First-principles data

## FeCoO₄, isolated sheet, +3% equibiaxial in-plane strain
DFT (PBEsol) results
calculated E_gap: 0.00 eV

## Ba2ZnMoO6 (Fm-3m)
HSEsol results
calculated E_gap: 3.51 eV

## FeCr2Te4 (Fd-3m)
HSE06 hybrid DFT results
calculated E_gap: 0.00 eV

## β-quartz GeO₂
HSE06@PBE results
calculated E_gap: 5.10 eV
measured: GeO2 (rutile, P42/mnm): band gap = 4.68 eV